DFT results

At the PET-MAD-S 1.6 (machine-learned potential) level, WTiO4 (I-4m2) (-1% biaxial strain in the (001) plane) shows a lowest zone-centre optic mode frequency (negative when imaginary) of -90.57 1/cm. At the vdW-DF2 level, tantalum(IV) selenide (#166) shows a lowest zone-centre optic mode frequency (negative when imaginary) of 106.3 1/cm. According to GFN1-xTB (tight binding), B2NP (#156) (+3% [0001] uniaxial strain) has a lowest zone-centre optic mode frequency (negative when imaginary) of 274.6 1/cm. At the SevenNet-l3i5+D3(BJ) (machine-learned potential) level, In2PAs (P-4m2) (+1% uniaxial strain along [001]) shows a lowest zone-centre optic mode frequency (negative when imaginary) of 62.18 1/cm. According to MACE-MPA-0 (machine-learned potential), YbNb2O6 (#123) has a lowest zone-centre optic mode frequency (negative when imaginary) of -145.5 1/cm. According to r²SCAN, YScGaN3 (P3m1) has a lowest zone-centre optic mode frequency (negative when imaginary) of 88.84 1/cm, an average high-frequency dielectric constant of 8.490 and a n∞ (orientational average) of 2.914. According to r²SCAN, WNi (#123) ((001)-plane biaxial strain: -0.8%) has a lowest zone-centre optic mode frequency (negative when imaginary) of 173.8 1/cm. At the PET-OMAD-S (machine-learned potential) level, ordered Hf0.5Ti0.5Si2 (#38) shows a lowest zone-centre optic mode frequency (negative when imaginary) of 152.3 1/cm. At the MACE-MPA-0 (machine-learned potential) level, Ba2HfPbO6 (P4/mmm) shows a lowest zone-centre optic mode frequency (negative when imaginary) of 68.50 1/cm. According to MACE-MPA-0 (machine-learned potential), ordered Hf0.25Zr0.5Ti0.25S2 (#121) has a lowest zone-centre optic mode frequency (negative when imaginary) of -36.17 1/cm. According to SevenNet-l3i5 (machine-learned potential), Co2FeTl (#225) has a lowest zone-centre optic mode frequency (negative when imaginary) of 127.3 1/cm. At the PET-OMat-S (machine-learned potential) level, MgCdCo2O4 (P3m1) (remark: not the ground state) shows a lowest zone-centre optic mode frequency (negative when imaginary) of 26.13 1/cm. At the PET-OMat-S (machine-learned potential) level, rock-salt TiC (Fm-3m) (+1% biaxial strain in the (111) plane) shows a lowest zone-centre optic mode frequency (negative when imaginary) of 448.8 1/cm. According to MACE-MPA-0 (machine-learned potential), Ti2CrCN2 (#156) has a lowest zone-centre optic mode frequency (negative when imaginary) of 116.5 1/cm. According to GGA-PBEsol, Y2ScAlO6 (P-6m2) (at 1.5 GPa) has a lowest zone-centre optic mode frequency (negative when imaginary) of 102.2 1/cm, an average high-frequency dielectric constant of 4.085, a n∞ (orientational average) of 2.021 and a ne − no of -0.019. At the GGA-PBEsol level, TiSiO4 (P2) (+3% uniaxial strain along [001]) shows a lowest zone-centre optic mode frequency (negative when imaginary) of 33.99 1/cm.